Calculated properties

Compound  Space group  Functional  Remark  Formation energy [eV/atom]
Sr2Hg3ZnGa4  P-4m2, no. 115  WC  doubtful: it includes the strain energy of another functional's geometry  -0.62